| Crystal | Symmetry | Method | Result |
|---|---|---|---|
| orthorhombic NOF (nitrosyl fluoride) | P2_12_12_1 | r2SCAN+rVV10 | electron mass parallel to the a-axis 2.2 mₑ; me*[010] 5.7 mₑ |
| triclinic C18H30Ag6N4O18S2 | P-1 | r2SCAN+rVV10 | average atomic basin volume of silver from Bader analysis 20.8 Å3; average atomic basin volume of carbon from Bader analysis 8.3 Å3; average atomic basin volume of oxygen from Bader analysis 16.0 Å3; average atomic basin volume of nitrogen from Bader analysis 12.0 Å3; average atomic basin volume of hydrogen from Bader analysis 4.0 Å3; average atomic basin volume of sulfur from Bader analysis 5.1 Å3 |
| monoclinic CsK2Np3S8 | Pc | r2SCAN+rVV10 | barycentre of the filled part of the Np 5f band referenced to the valence band edge Ev -0.97 eV; number of 3p electrons per sulfur atom in filled states 4.6; barycentre of the filled part of the S 3p band referenced to the valence band edge Ev -2.05 eV |
| rhombohedral AlTc3O12 | R3c | r²SCAN | number of 3p electrons per aluminum atom in filled states 0.6; barycentre of the filled part of the Al 3p band referenced to the valence band edge Ev -4.50 eV; number of 4d electrons per technetium atom in filled states 4.2; barycentre of the filled part of the Tc 4d band referenced to the valence band edge Ev -4.20 eV; number of 2p electrons per oxygen atom in filled states 4.7; barycentre of the filled part of the O 2p band referenced to the valence band edge Ev -1.92 eV |